{"formula": "Na2MgO2", "sg": "P21/c", "xc": "r2SCAN shifted to the HSE06 gap", "energy at which direct absorption first reaches 1 per micrometre [eV]": 4.06, "computed energy difference ΔE (absorption onset minus band gap) [eV]": 0.15, "energy at which direct absorption first reaches 10 per micrometre [eV]": 4.60, "optical absorption coefficient for vertical transitions at a wavelength of 589 nm [per μm]": 0.00, "ideal solar cell efficiency for a 0.5 μm thick absorber with direct absorption only [%]": 0.0}
{"formula": "trigonal CrK3O9W2", "sg": "P-3m1", "xc": "r2SCAN+U shifted to the HSE06 gap", "energy at which direct absorption first reaches 1 per micrometre [eV]": 3.81, "computed energy difference ΔE (absorption onset minus band gap) [eV]": 0.60, "energy at which direct absorption first reaches 10 per micrometre [eV]": 3.90, "optical absorption coefficient for vertical transitions at a wavelength of 589 nm [per μm]": 0.00, "ideal solar cell efficiency for a 0.5 μm thick absorber with direct absorption only [%]": 0.4}